Calculated properties

| crystal | space group | case | functional | remark | result |
|---|---|---|---|---|---|
| dicalcium nitride hydride (Ca2NH) | Fd-3m, no. 227 | - | DFT (r2SCAN) | - | density 2.48 g/cm³; energy above competing phases -44 meV/atom; cohesive energy 3.77 eV/atom |
| NbO(AsO4) | C2, no. 5 | - | r2SCAN+D4 | - | density 4.71 g/cm³; energy above competing phases 12 meV/atom |
| YSbS | I4/mmm | - | r2SCAN+rVV10 | - | volume 23.6 Å³ per atom |
| NaTbCl4 | P-1, no. 2 | - | PET-OMat corrected by r2SCAN+rVV10, by classical dynamics | - | log10 of Na's tracer diffusion coefficient (or its upper limit) at 600 K with 2% of its sites empty, in dynamics under a potential corrected by DFT -6.63 cm²/s; log ionic conductivity of Na (or its upper limit) at 600 K with 2% of its sites empty -2.09 log₁₀ of S/cm |
| Ga32In4N36 containing the Sr–O defect complex | - | - | HSE06 momentum matrix elements and transition energies | - | radiative electron capture coefficient 1.29 10⁻¹³ cm³/s |
| ThGe(PO4)2 | Pc | no spin | DFT (r2SCAN) | - | volume 12.7 Å³ per atom |
| K5Tl(IO3)6 | P3, no. 143 | - | DFT (r2SCAN) | - | volume 17.8 Å³ per atom |
| 3C-SiC NV⁻ colour centre at isotopic concentrations of 0.5% ²⁹Si and 3.6% ¹³C | - | - | r2SCAN hyperfine tensors | - | nuclear memories per centre 0.548 |
| LuCuGa3 | P4/nmm, no. 129 | - | DFT (r2SCAN) | - | density 8.62 g/cm³; energy above competing phases 32 meV/atom; cohesive energy 3.76 eV/atom; states at Fermi level 0.18 per eV per atom |
| calcium magnesium dioxide (CaMgO2) | R-3m, no. 166 | - | DFT (r2SCAN) | - | volume 11.5 Å³ per atom |
| KYS2 | R-3m, no. 166 | P-on-S substitution | r2SCAN+rVV10, against HSE06's band edges | - | defect's donor level, below the conduction-band bottom 2.50 eV; defect's acceptor level, above the valence-band top 1.34 eV; defect's deepest level, from the nearer band edge 1.34 eV |
| Ag6Cr2O9 | Fm-3m, no. 225 | - | r2SCAN+U | - | calculated least direct gap 1.12 eV |
| Mg2Rh2Al | P4/mmm, no. 123 | - | DFT (r2SCAN) | - | net magnetic moment 0.00 μB per atom |
| Si: the Si(001) surface with 3 N and 2 O added, structure 12489c | - | - | Our DFT code (PBEsol) | - | energy from the start 0.60 eV |
| LaIrCu4 | Cmmm, no. 65 | - | DFT (r2SCAN) | - | net magnetic moment 0.00 μB per atom |
| GaP grown at 600 °C (anion share 0.7) with Be at a doping level of 10^15.4 cm⁻³ | - | - | VASP (PBEsol) | - | log10 of the holes per cm³ 15.40; log10 of the solubility per cm³ 19.29; supersaturation -1.09 eV |
| PrAlSi | I41md, no. 109 | - | DFT (r2SCAN) | - | volume 22.1 Å³ per atom |
| CuBe (B2) at beryllium richness 0.8 | - | - | DFT-PBE | - | mean work function 4.41 eV; spread of the work function 124 meV |
| delafossite copper(I) aluminate | R-3m, no. 166 | - | DFT (r2SCAN) | - | shear modulus 89 GPa; Young's modulus 230 GPa |
| DyCoRu2B2 | Cmmm, no. 65 | - | DFT (r2SCAN) | 4f moments left out; the magnetic order is undecided | largest atomic moment 1.15 μB; magnetisation 0.16 T; size of the spin polarisation at Fermi level 6 %; lead of parallel spins over the best other order 12 meV per magnetic atom |
| SrIrGa | P4/nmm, no. 129 | - | DFT (r2SCAN) | - | density 8.55 g/cm³; energy above competing phases 78 meV/atom; cohesive energy 4.45 eV/atom; states at Fermi level 0.53 per eV per atom |
| PdZr2SnTe2 | P-4m2 | - | DFT (r2SCAN) | - | net magnetic moment 0.00 μB per atom |
| LiInI2 | I41/amd, no. 141 | - | r2SCAN+rVV10 | - | density 4.47 g/cm³; energy above competing phases 77 meV/atom; cohesive energy 2.65 eV/atom |
| calcium-doped CuGaO2 containing 5 mol% CuAlO2, with a dopant concentration of 10^17.7 cm⁻³, after growth in 10^0 bar of hydrogen at 650 °C, copper share 0.6 and anion share 0.5 followed by annealing at 500 °C | - | - | Our DFT code (r2SCAN) | hydrogen from H2 or its compound with the anion, whichever gives it the lower chemical potential | log10 of the holes per cm³ 18.66 |